Within PBEsol+DMFT, the (1 1 0) facet of Hf₂FeCu (space group Fm3̄m, no. 225) (film 4.5 angstroms in thickness) is found to have a largest lasting magnetic moment of any d shell in the paramagnetic regime of 0.241 μ_B, a largest equal-time local magnetic moment of any d shell of 1.783 μ_B and a mass enhancement m*/m of 1.099.
The point defect La_Ba in Ba₂LuTaO₆ (space group Fm3̄m, no. 225) (1/8 substitution) was studied in SevenNet-0 (machine-learned potential), where its substitutional energy equals -0.16 eV.
The (112̄0) facet of ScSe (space group P6̄m2, no. 187) (film 9.0 angstroms in thickness) was studied in HSE06, where its average DOS within approximately ±0.2 eV of the Fermi level equals 0.290 states/eV per atom.
MgZn4Se4Te (space group Cm) was studied in AM05, where its calculated maximum gap around the Fermi energy equals 1.212 eV and its calculated E_LUMO − E_HOMO equals 1.212 eV.
A (0001)-cut slab of TaAlSi (t ≈ 11 Å, outermost Al atoms replaced with Ga) was studied in HSE06, where its average DOS within approximately ±0.2 eV of the Fermi level equals 0.274 states/eV per atom.
Sb₆STe₈ (space group Cm, no. 8) was studied in rVV10, where its compression modulus equals 34 GPa.
The (1 0 0) facet of BeCdSe₂ (space group Pna2₁, no. 33) (film 10.1 angstroms in thickness) was studied in HSE06, where its ionisation energy equals 6.39 eV.
The point defect Va_Fe⁰ (site 2 of 3) in MnFe₅Co₆ (space group Immm, no. 71) (24-atom host supercell, chemical potentials taken from the elemental phases) was studied in PBEsol, where its formation energy equals 2.07 eV.
ZrNb₂Mo₂ (space group Cmcm, no. 63) was studied in PET-MAD-S 1.6 (machine-learned potential), where its compression modulus equals 132 GPa.
Within PET-OMat-S (machine-learned potential), the (110) surface of V4W5 (space group I4/mmm) (13.0 Å film) is found to have a surface energy γ of 2.95 J/m2.
The (001) surface of Ti6CN2 (space group P42/mnm) (9.1 Å film) was studied in PBEsol, where its work function Φ equals 3.11 eV.
Within BEEF-vdW, YGaI₂Cl₂ (space group P1̄, no. 2) is found to have a volume per atom of 39.2 Å³ per atom.
A neutral P vacancy (site 3 of 5) in In2Al6P5As3 (space group P3m1) (48-atom cell, from the pure elements) was studied in PBEsol (remark: doubtful), where its formation energy equals 2.43 eV.
A neutral Nb-on-Pd antisite in NbRhPtPd (space group I-4m2) (32-atom cell) was studied in HSEsol, where its average DOS within approximately ±0.4 eV of the Fermi level equals 0.421 states/eV per atom.
Within HSE06, the (1 1 0) facet of LaY₂Cu (space group P4/mmm, no. 123) (film 9.9 angstroms in thickness) is found to have a work function Φ of 3.00 eV.
Within DD-RSH-CAM+SOC, the point defect Arᵢ⁰ in Zr₃WN₆ (space group Cmc2₁, no. 36) (40-atom supercell) is found to have a calculated maximum gap around the Fermi energy of 2.255 eV and a calculated E_LUMO − E_HOMO of 2.255 eV.
Within HSE06, the (0 1 0) facet of Ag₃Cd₂BiO₆ (space group C2/m, no. 12) (film 15.2 angstroms in thickness) (remark: doubtful: this k-mesh is coarse for a metal) is found to have an ionisation energy of 5.71 eV.
The (112̄0) facet of KIrS₂ (space group P3̄m1, no. 164) (film 14.7 angstroms in thickness) was studied in HSE06, where its electron affinity equals 2.38 eV.
RhCo₂Al₄ (space group R3̄m, no. 166) was studied in PET-OMat-S (machine-learned potential), where its frequency of the lowest Γ-point optical mode (negative values denote imaginary frequencies) equals 154.3 1/cm.
Within r2SCAN, CsHPtF₆ (space group C2, no. 5) is found to have a cell parameter a of 8.022 Å, a lattice parameter b of 8.539 Å and a lattice parameter c of 4.818 Å.
Within rVV10, IrB2 (space group Pmmn) (remark: doubtful: it includes the strain energy of another functional's geometry) is found to have an E_f of -0.02 eV atom⁻¹.
The (0 1 0) facet of Zr₂Ru₃PdSi₃ (space group Amm2, no. 38) (film 10.9 angstroms in thickness) was studied in HSE06, where its average DOS within approximately ±0.2 eV of the Fermi level equals 0.442 states/eV per atom.
The (101̄1) facet of Co₅Te₆ (space group R3̄, no. 148) (film 16.2 angstroms in thickness) was studied in SG4, where its average DOS within approximately ±0.2 eV of the Fermi level equals 0.843 states/eV per atom.
Within r2SCAN, BeCdZn₂S₄ (space group R3m, no. 160) is found to have a calculated maximum gap around the Fermi energy of 2.257 eV and a calculated E_LUMO − E_HOMO of 2.257 eV.